First-principles data

EtOH adsorbed on α-cristobalite SiO2(101) with 4.9 single silanols per nm², coverage 0.61 per nm², intact by RPBE-D3//r²SCAN+rVV10 (remark: the same calculation in r2SCAN+rVV10 missed its lab check) -> adsorbate binding energy Eb (more negative = stronger binding) -0.72 eV
H2S adsorbate on a bare m-HfO2(-111) slab, coverage 0.76 per nm², intact by ωB97M-V//r²SCAN+rVV10 (remark: not checked against measurements; at best metastable, as a reacted form is lower in r2SCAN+rVV10) -> adsorbate binding energy Eb (more negative = stronger binding) -0.85 eV
Ta(NtBu)(NEtMe)3 adsorbed on hydroxylated α-Al2O3(0001), with 15.3 bridging OH per nm², coverage 0.73 per nm², intact by ωB97M-V//r²SCAN+rVV10 (remark: not checked against measurements) -> adsorbate binding energy Eb (more negative = stronger binding) -1.26 eV
H2O2 on Si(100)(2×1) with a single OH and a single H on each dimer, the OH groups aligned on one side of the row, coverage 0.85 per nm², intact by RPBE-D3//r²SCAN+rVV10 (remark: not checked against measurements; at best metastable, as a reacted form is lower in r2SCAN+rVV10) -> adsorbate binding energy Eb (more negative = stronger binding) -0.58 eV